Compound & Symmetry & System & Method & Result \\
\hline
Lu3Pd4 & R-3 & - & r2SCAN, intrinsic part, bands filled at 300 K & SHC for spin along the spin-current direction (r2SCAN) 64 ħ/e S/cm; spin-Hall conductivity (SHC) at the r²SCAN level 299 ħ/e S/cm \\
cubic PtMgF6 & Fm-3m & - & r²SCAN & total magnetic moment per atom 0.00 μB/atom \\
rhombohedral Au4MgSc3 & R-3m & (01-18) slab & r²SCAN & surface energy 1.17 J/m^2 \\
KAlSb4 & Pnma & - & r²SCAN & κ_ph,a (300 K, r2SCAN BTE) 0.66 W/mK; b-axis κ_l at T = 300 K obtained by solving the BTE with the r²SCAN functional 2.92 W/mK; κ_ph ∥ c (300 K, BTE, r2SCAN) 0.70 W/mK; phonon mean-free-path at a normalised accumulated thermal conductivity of 0.5 at 300 K (Peierls–Boltzmann equation, r²SCAN) 14.5 nm; isotope-pure κ_ph at T = 300 K, averaged over directions (BTE, r2SCAN) 1.44 W/mK; 4-phonon to total scattering rate ratio for heat-carrying modes (phonon BTE, r2SCAN, 300 K) 14.7 % \\
ZnBe2Se3 & Cmc21 & - & G0W0 from r2SCAN & theoretical G0W0 band gap used for the scissor correction of the spectrum 4.59 eV; theoretical G0W0 band gap 4.59 eV \\
Na4Cu3FeO8 & R-3m & - & r2SCAN+U & shear modulus μ 80 GPa; E 198 GPa \\
tetragonal V2TiN & P4/nmm & - & a calculation of the electrons' pair interaction (RPA screening on LDA's bands) & screened Coulomb interaction parameter μ 0.30 \\
orthorhombic Al2Zn3Ba & Cmcm & (201) slab & r2SCAN+rVV10 & surface energy 0.94 J/m^2 \\